crystal  symmetry  case  functional  remark  result
orthorhombic ZrTi3N4  Pmmm  -  r²SCAN  -  ΔH_f -1.9 eV atom⁻¹
tetragonal LaSnO  P4/nmm  -  rev-vdW-DF2  doubtful  density of states within about 0.4 eV of the Fermi energy 0.328 states/eV per atom
monoclinic LiSbS  P21/m  -  optB88-vdW  -  bulk modulus B 28 GPa
Cu2Al2Se3S  Pm  -  r²SCAN  -  directionally averaged hole effective mass (harmonic mean) 0.977 m0; ω_max(Γ) of the simulation cell 466.9 1/cm; mixing enthalpy with respect to P42/m CuAlSe2 and P42/m CuAlS2 0.630 meV per atom
CsOsF6  R-3m  +3.6% shear strain between [1-100] and [11-20]  GGA-PBEsol  -  softest optical mode frequency at q = 0 (negative if unstable) -28.69 1/cm
trigonal Sn3Pt2S8Se2  P3m1  -1% [11-20] uniaxial strain  r2SCAN+rVV10+SOC  -  volume per atom 22 A^3/atom
AcLaTl2Se2S2  P2/m  +2.25% shear strain between [010] and [100]  HSE  -  computed lowest direct band-gap energy E_dir 2.678 eV
MgGa2SiN4  I-42m  -3% biaxial strain in the (001) plane  PET-MAD-S 1.6 (machine-learned potential)  -  mean phonon thermal conductivity κ_ph at a temperature of 300 K 103.1 W/(m·K); κ_ph(300 K) perpendicular to the c axis 105.4 W/(m·K); c-axis κ_lat at 300 K 98.34 W/(m·K); isotropic average of the lattice thermal conductivity tensor at 300 K in the absence of isotopic disorder 111.7 W/(m·K)
hexagonal ZrNi2In3  P6/mmm  -  PET-OMat-S (machine-learned potential)  -  softest optical mode frequency at q = 0 (negative if unstable) -63.66 1/cm
tetragonal HfTiMnNi  P4mm  -  GGA-PBEsol  without LO-TO splitting  top zone-centre optical mode 314 1/cm
cubic Pt4In7Sn  P-43m  -  GGA-PBEsol  -  bulk modulus B 106 GPa
cubic LiTaOsPb  F-43m  -  DFT-LDA  -  volume per atom 16 A^3/atom
tetragonal NaBa4AuC2O10  I-42m  at 12 GPa  HSE  -  computed VBM–CBM gap 4.6 eV
trigonal BaLuO6Br  P312  at 9 GPa  r²SCAN  without LO-TO splitting  top zone-centre optical mode 684 1/cm
rhombohedral Ge2LaNbO6  R3  -  vdW-DF2  doubtful: it relaxed to a cell whose proportions differ from the given one's by over 8%  m_e* 1.96 m0
tetragonal HfTiSi  P4/nmm  -  HSE  -  density of states within about 0.2 eV of the Fermi energy 0.618 states/eV per atom